Calculated properties

We ran DFT (r2SCAN) on BaBiO3 (Pm-3m) and found that its reflectance at 589 nm is 1.991 %, its refractive index at 589 nm is 1.311, its extinction coefficient at 589 nm is 0.099, its refractive index at 193 nm is 2.303 and its extinction coefficient at 193 nm is 0.905.